DFT results

pair of neutral Kr and La atoms in vacuum, lowest-energy electronic solution found, classical scattering integral over the repulsive part of the pair potential, energy as E<sub>CM</sub>; scalar-relativistic MP2 (remark: not checked against measurements; less sure, as one determinant describes the pair poorly); momentum transfer cross-section σ<sub>mt</sub> at a collision energy of 100 eV 5.91 Å²; momentum transfer cross-section σ<sub>mt</sub> at a collision energy of 300 eV 3.54 Å²; momentum transfer cross-section σ<sub>mt</sub> at a collision energy of 1000 eV 1.87 Å²; momentum transfer cross-section σ<sub>mt</sub> at a collision energy of 3000 eV 0.980 Å²
pair of neutral Al and Kr atoms in vacuum, lowest-energy electronic solution found, classical scattering integral over the repulsive part of the pair potential, energy as E<sub>CM</sub>; scalar-relativistic LDA (remark: not checked against measurements); momentum transfer cross-section σ<sub>mt</sub> at a collision energy of 100 eV 3.74 Å²; momentum transfer cross-section σ<sub>mt</sub> at a collision energy of 300 eV 2.04 Å²; momentum transfer cross-section σ<sub>mt</sub> at a collision energy of 1000 eV 0.995 Å²; momentum transfer cross-section σ<sub>mt</sub> at a collision energy of 3000 eV 0.455 Å²
pair of neutral B and Ca atoms in vacuum, lowest-energy electronic solution found, classical scattering integral over the repulsive part of the pair potential, energy as E<sub>CM</sub>; scalar-relativistic CCSD(T) (remark: not checked against measurements); momentum transfer cross-section σ<sub>mt</sub> at a collision energy of 100 eV 2.01 Å²; momentum transfer cross-section σ<sub>mt</sub> at a collision energy of 300 eV 1.05 Å²; momentum transfer cross-section σ<sub>mt</sub> at a collision energy of 1000 eV 0.410 Å²; momentum transfer cross-section σ<sub>mt</sub> at a collision energy of 3000 eV 0.155 Å²
pair of neutral Nb and Ta atoms in vacuum, lowest-energy electronic solution found, classical scattering integral over the repulsive part of the pair potential, energy as E<sub>CM</sub>; scalar-relativistic MP2 (remark: not checked against measurements; far from CCSD(T), as second order isn't enough); momentum transfer cross-section σ<sub>mt</sub> at a collision energy of 100 eV 4.60 Å²; momentum transfer cross-section σ<sub>mt</sub> at a collision energy of 300 eV 3.15 Å²; momentum transfer cross-section σ<sub>mt</sub> at a collision energy of 1000 eV 1.87 Å²; momentum transfer cross-section σ<sub>mt</sub> at a collision energy of 3000 eV 1.05 Å²
pair of neutral Pt and Hg atoms in vacuum, lowest-energy electronic solution found, classical scattering integral over the repulsive part of the pair potential, energy as E<sub>CM</sub>; scalar-relativistic PBE0 (remark: not checked against measurements); momentum transfer cross-section σ<sub>mt</sub> at a collision energy of 100 eV 5.96 Å²; momentum transfer cross-section σ<sub>mt</sub> at a collision energy of 300 eV 3.97 Å²; momentum transfer cross-section σ<sub>mt</sub> at a collision energy of 1000 eV 2.34 Å²; momentum transfer cross-section σ<sub>mt</sub> at a collision energy of 3000 eV 1.36 Å²
pair of neutral N and Ru atoms in vacuum, lowest-energy electronic solution found, classical scattering integral over the repulsive part of the pair potential, energy as E<sub>CM</sub>; scalar-relativistic r2SCAN (remark: not checked against measurements); momentum transfer cross-section σ<sub>mt</sub> at a collision energy of 100 eV 2.35 Å²; momentum transfer cross-section σ<sub>mt</sub> at a collision energy of 300 eV 1.49 Å²; momentum transfer cross-section σ<sub>mt</sub> at a collision energy of 1000 eV 0.752 Å²; momentum transfer cross-section σ<sub>mt</sub> at a collision energy of 3000 eV 0.336 Å²
pair of neutral Cl and Ag atoms in vacuum, lowest-energy electronic solution found, classical scattering integral over the repulsive part of the pair potential, energy as E<sub>CM</sub>; scalar-relativistic PBE0 (remark: not checked against measurements); momentum transfer cross-section σ<sub>mt</sub> at a collision energy of 100 eV 3.83 Å²; momentum transfer cross-section σ<sub>mt</sub> at a collision energy of 300 eV 2.38 Å²; momentum transfer cross-section σ<sub>mt</sub> at a collision energy of 1000 eV 1.29 Å²; momentum transfer cross-section σ<sub>mt</sub> at a collision energy of 3000 eV 0.626 Å²
pair of neutral Cr and I atoms in vacuum, lowest-energy electronic solution found, classical scattering integral over the repulsive part of the pair potential, energy as E<sub>CM</sub>; scalar-relativistic r2SCAN (remark: not checked against measurements); momentum transfer cross-section σ<sub>mt</sub> at a collision energy of 100 eV 4.70 Å²; momentum transfer cross-section σ<sub>mt</sub> at a collision energy of 300 eV 2.89 Å²; momentum transfer cross-section σ<sub>mt</sub> at a collision energy of 1000 eV 1.49 Å²; momentum transfer cross-section σ<sub>mt</sub> at a collision energy of 3000 eV 0.778 Å²
pair of neutral He and Zn atoms in vacuum, lowest-energy electronic solution found, classical scattering integral over the repulsive part of the pair potential, energy as E<sub>CM</sub>; scalar-relativistic CCSD(T) (remark: not checked against measurements); momentum transfer cross-section σ<sub>mt</sub> at a collision energy of 100 eV 1.25 Å²; momentum transfer cross-section σ<sub>mt</sub> at a collision energy of 300 eV 0.585 Å²; momentum transfer cross-section σ<sub>mt</sub> at a collision energy of 1000 eV 0.229 Å²; momentum transfer cross-section σ<sub>mt</sub> at a collision energy of 3000 eV 0.0831 Å²
pair of neutral S and Tl atoms in vacuum, lowest-energy electronic solution found, classical scattering integral over the repulsive part of the pair potential, energy as E<sub>CM</sub>; scalar-relativistic ωB97M-V (remark: not checked against measurements); momentum transfer cross-section σ<sub>mt</sub> at a collision energy of 100 eV 4.34 Å²; momentum transfer cross-section σ<sub>mt</sub> at a collision energy of 300 eV 2.70 Å²; momentum transfer cross-section σ<sub>mt</sub> at a collision energy of 1000 eV 1.46 Å²; momentum transfer cross-section σ<sub>mt</sub> at a collision energy of 3000 eV 0.743 Å²
pair of neutral Co and Ag atoms in vacuum, lowest-energy electronic solution found, classical scattering integral over the repulsive part of the pair potential, energy as E<sub>CM</sub>; scalar-relativistic MP2 (remark: not checked against measurements; less sure, as one determinant describes the pair poorly); momentum transfer cross-section σ<sub>mt</sub> at a collision energy of 100 eV 4.09 Å²; momentum transfer cross-section σ<sub>mt</sub> at a collision energy of 300 eV 2.55 Å²; momentum transfer cross-section σ<sub>mt</sub> at a collision energy of 1000 eV 1.40 Å²; momentum transfer cross-section σ<sub>mt</sub> at a collision energy of 3000 eV 0.766 Å²
pair of neutral O and Mg atoms in vacuum, lowest-energy electronic solution found, classical scattering integral over the repulsive part of the pair potential, energy as E<sub>CM</sub>; scalar-relativistic ωB97M-V (remark: not checked against measurements); momentum transfer cross-section σ<sub>mt</sub> at a collision energy of 100 eV 1.85 Å²; momentum transfer cross-section σ<sub>mt</sub> at a collision energy of 300 eV 0.927 Å²; momentum transfer cross-section σ<sub>mt</sub> at a collision energy of 1000 eV 0.402 Å²; momentum transfer cross-section σ<sub>mt</sub> at a collision energy of 3000 eV 0.152 Å²
pair of neutral Be and Ar atoms in vacuum, lowest-energy electronic solution found, classical scattering integral over the repulsive part of the pair potential, energy as E<sub>CM</sub>; scalar-relativistic ωB97M-V (remark: not checked against measurements); momentum transfer cross-section σ<sub>mt</sub> at a collision energy of 100 eV 1.97 Å²; momentum transfer cross-section σ<sub>mt</sub> at a collision energy of 300 eV 0.896 Å²; momentum transfer cross-section σ<sub>mt</sub> at a collision energy of 1000 eV 0.340 Å²; momentum transfer cross-section σ<sub>mt</sub> at a collision energy of 3000 eV 0.117 Å²
pair of neutral Si and Kr atoms in vacuum, lowest-energy electronic solution found, classical scattering integral over the repulsive part of the pair potential, energy as E<sub>CM</sub>; scalar-relativistic MP2 (remark: not checked against measurements); momentum transfer cross-section σ<sub>mt</sub> at a collision energy of 100 eV 3.93 Å²; momentum transfer cross-section σ<sub>mt</sub> at a collision energy of 300 eV 2.16 Å²; momentum transfer cross-section σ<sub>mt</sub> at a collision energy of 1000 eV 1.04 Å²; momentum transfer cross-section σ<sub>mt</sub> at a collision energy of 3000 eV 0.481 Å²
an isolated pair of neutral As and Hg atoms, lowest electronic state found, classical scattering by the repulsive part of the potential, by centre-of-mass energy; scalar-relativistic MP2 (remark: not checked against measurements); momentum transfer cross-section σ<sub>mt</sub> at a collision energy of 100 eV 4.90 Å²; momentum transfer cross-section σ<sub>mt</sub> at a collision energy of 300 eV 3.22 Å²; momentum transfer cross-section σ<sub>mt</sub> at a collision energy of 1000 eV 1.83 Å²; momentum transfer cross-section σ<sub>mt</sub> at a collision energy of 3000 eV 1.01 Å²
pair of neutral O and Cs atoms in vacuum, lowest-energy electronic solution found, classical scattering integral over the repulsive part of the pair potential, energy as E<sub>CM</sub>; scalar-relativistic MP2 (remark: not checked against measurements); momentum transfer cross-section σ<sub>mt</sub> at a collision energy of 100 eV 3.18 Å²; momentum transfer cross-section σ<sub>mt</sub> at a collision energy of 300 eV 1.94 Å²; momentum transfer cross-section σ<sub>mt</sub> at a collision energy of 1000 eV 0.937 Å²; momentum transfer cross-section σ<sub>mt</sub> at a collision energy of 3000 eV 0.429 Å²
an isolated pair of neutral Cd and In atoms, lowest electronic state found, classical scattering by the repulsive part of the potential, by centre-of-mass energy; scalar-relativistic CCSD(T) (remark: not checked against measurements; less sure, as one determinant describes the pair poorly); momentum transfer cross-section σ<sub>mt</sub> at a collision energy of 300 eV 3.55 Å²
an isolated pair of neutral H and N atoms, lowest electronic state found, classical scattering by the repulsive part of the potential, by centre-of-mass energy; scalar-relativistic CCSD(T) (remark: not checked against measurements); momentum transfer cross-section σ<sub>mt</sub> at a collision energy of 100 eV 0.380 Å²; momentum transfer cross-section σ<sub>mt</sub> at a collision energy of 300 eV 0.143 Å²; momentum transfer cross-section σ<sub>mt</sub> at a collision energy of 1000 eV 0.0334 Å²
pair of neutral Cr and Pd atoms in vacuum, lowest-energy electronic solution found, classical scattering integral over the repulsive part of the pair potential, energy as E<sub>CM</sub>; scalar-relativistic CCSD(T) (remark: not checked against measurements; less sure, as one determinant describes the pair poorly); momentum transfer cross-section σ<sub>mt</sub> at a collision energy of 100 eV 3.83 Å²; momentum transfer cross-section σ<sub>mt</sub> at a collision energy of 300 eV 2.43 Å²; momentum transfer cross-section σ<sub>mt</sub> at a collision energy of 1000 eV 1.37 Å²; momentum transfer cross-section σ<sub>mt</sub> at a collision energy of 3000 eV 0.725 Å²
pair of neutral C and Na atoms in vacuum, lowest-energy electronic solution found, classical scattering integral over the repulsive part of the pair potential, energy as E<sub>CM</sub>; scalar-relativistic LDA (remark: not checked against measurements); momentum transfer cross-section σ<sub>mt</sub> at a collision energy of 100 eV 1.49 Å²; momentum transfer cross-section σ<sub>mt</sub> at a collision energy of 300 eV 0.768 Å²; momentum transfer cross-section σ<sub>mt</sub> at a collision energy of 1000 eV 0.312 Å²; momentum transfer cross-section σ<sub>mt</sub> at a collision energy of 3000 eV 0.105 Å²
an isolated pair of neutral Ru and Sb atoms, lowest electronic state found, classical scattering by the repulsive part of the potential, by centre-of-mass energy; scalar-relativistic CCSD(T) (remark: not checked against measurements; a point of its curve is missing); momentum transfer cross-section σ<sub>mt</sub> at a collision energy of 100 eV 5.36 Å²
pair of neutral Ne and Tc atoms in vacuum, lowest-energy electronic solution found, classical scattering integral over the repulsive part of the pair potential, energy as E<sub>CM</sub>; scalar-relativistic MP2 (remark: not checked against measurements); momentum transfer cross-section σ<sub>mt</sub> at a collision energy of 100 eV 3.13 Å²; momentum transfer cross-section σ<sub>mt</sub> at a collision energy of 300 eV 1.78 Å²; momentum transfer cross-section σ<sub>mt</sub> at a collision energy of 1000 eV 0.908 Å²; momentum transfer cross-section σ<sub>mt</sub> at a collision energy of 3000 eV 0.424 Å²
pair of neutral Y and Au atoms in vacuum, lowest-energy electronic solution found, classical scattering integral over the repulsive part of the pair potential, energy as E<sub>CM</sub>; scalar-relativistic LDA (remark: not checked against measurements); momentum transfer cross-section σ<sub>mt</sub> at a collision energy of 100 eV 5.10 Å²; momentum transfer cross-section σ<sub>mt</sub> at a collision energy of 300 eV 3.37 Å²; momentum transfer cross-section σ<sub>mt</sub> at a collision energy of 1000 eV 1.97 Å²; momentum transfer cross-section σ<sub>mt</sub> at a collision energy of 3000 eV 1.09 Å²
pair of neutral O and Ti atoms in vacuum, lowest-energy electronic solution found, classical scattering integral over the repulsive part of the pair potential, energy as E<sub>CM</sub>; scalar-relativistic ωB97M-V (remark: not checked against measurements); momentum transfer cross-section σ<sub>mt</sub> at a collision energy of 100 eV 1.98 Å²; momentum transfer cross-section σ<sub>mt</sub> at a collision energy of 300 eV 1.20 Å²; momentum transfer cross-section σ<sub>mt</sub> at a collision energy of 1000 eV 0.573 Å²; momentum transfer cross-section σ<sub>mt</sub> at a collision energy of 3000 eV 0.233 Å²
pair of neutral Be and I atoms in vacuum, lowest-energy electronic solution found, classical scattering integral over the repulsive part of the pair potential, energy as E<sub>CM</sub>; scalar-relativistic PBE0 (remark: not checked against measurements; the basis may hold a barely bound electron too tightly); momentum transfer cross-section σ<sub>mt</sub> at a collision energy of 3000 eV 0.255 Å²
an isolated pair of neutral Cd and Tl atoms, lowest electronic state found, classical scattering by the repulsive part of the potential, by centre-of-mass energy; scalar-relativistic Hartree-Fock (remark: not checked against measurements); momentum transfer cross-section σ<sub>mt</sub> at a collision energy of 100 eV 5.91 Å²; momentum transfer cross-section σ<sub>mt</sub> at a collision energy of 300 eV 3.88 Å²; momentum transfer cross-section σ<sub>mt</sub> at a collision energy of 1000 eV 2.22 Å²; momentum transfer cross-section σ<sub>mt</sub> at a collision energy of 3000 eV 1.24 Å²
pair of neutral Cs and Tl atoms in vacuum, lowest-energy electronic solution found, classical scattering integral over the repulsive part of the pair potential, energy as E<sub>CM</sub>; scalar-relativistic Hartree-Fock (remark: not checked against measurements); momentum transfer cross-section σ<sub>mt</sub> at a collision energy of 100 eV 6.45 Å²; momentum transfer cross-section σ<sub>mt</sub> at a collision energy of 300 eV 4.11 Å²; momentum transfer cross-section σ<sub>mt</sub> at a collision energy of 1000 eV 2.39 Å²; momentum transfer cross-section σ<sub>mt</sub> at a collision energy of 3000 eV 1.32 Å²
an isolated pair of neutral O and Pb atoms, lowest electronic state found, classical scattering by the repulsive part of the potential, by centre-of-mass energy; scalar-relativistic CCSD(T) (remark: not checked against measurements); momentum transfer cross-section σ<sub>mt</sub> at a collision energy of 100 eV 3.36 Å²; momentum transfer cross-section σ<sub>mt</sub> at a collision energy of 300 eV 2.03 Å²; momentum transfer cross-section σ<sub>mt</sub> at a collision energy of 1000 eV 1.03 Å²
pair of neutral Ni and Ru atoms in vacuum, lowest-energy electronic solution found, classical scattering integral over the repulsive part of the pair potential, energy as E<sub>CM</sub>; scalar-relativistic CCSD(T) (remark: not checked against measurements; less sure, as one determinant describes the pair poorly); momentum transfer cross-section σ<sub>mt</sub> at a collision energy of 100 eV 3.75 Å²; momentum transfer cross-section σ<sub>mt</sub> at a collision energy of 300 eV 2.41 Å²; momentum transfer cross-section σ<sub>mt</sub> at a collision energy of 1000 eV 1.38 Å²; momentum transfer cross-section σ<sub>mt</sub> at a collision energy of 3000 eV 0.753 Å²
pair of neutral H and Cl atoms in vacuum, lowest-energy electronic solution found, classical scattering integral over the repulsive part of the pair potential, energy as E<sub>CM</sub>; scalar-relativistic r2SCAN (remark: not checked against measurements); momentum transfer cross-section σ<sub>mt</sub> at a collision energy of 100 eV 0.732 Å²; momentum transfer cross-section σ<sub>mt</sub> at a collision energy of 300 eV 0.299 Å²; momentum transfer cross-section σ<sub>mt</sub> at a collision energy of 1000 eV 0.0834 Å²; momentum transfer cross-section σ<sub>mt</sub> at a collision energy of 3000 eV 0.0216 Å²
pair of neutral Mg and Re atoms in vacuum, lowest-energy electronic solution found, classical scattering integral over the repulsive part of the pair potential, energy as E<sub>CM</sub>; scalar-relativistic CCSD(T) (remark: not checked against measurements; less sure, as one determinant describes the pair poorly); momentum transfer cross-section σ<sub>mt</sub> at a collision energy of 100 eV 3.83 Å²
homonuclear pair of neutral zirconium atoms in isolation, lowest-energy electronic solution found, classical scattering integral over the repulsive part of the pair potential, energy as E<sub>CM</sub>; scalar-relativistic MP2 (remark: not checked against measurements; far from CCSD(T), as second order isn't enough); momentum transfer cross-section σ<sub>mt</sub> at a collision energy of 100 eV 4.73 Å²; momentum transfer cross-section σ<sub>mt</sub> at a collision energy of 300 eV 3.07 Å²; momentum transfer cross-section σ<sub>mt</sub> at a collision energy of 1000 eV 1.68 Å²